[B2GP-PLYP-D3(BJ)//ωB97X-D3(BJ)] gas-phase dissociative ionization e⁻ + GaMe2(NMe2) → GaMe(NMe2) + CH3⁺ + 2 e⁻ (remark: not checked against measurements): E_th (thermochemical, 0 K) = 13.00 eV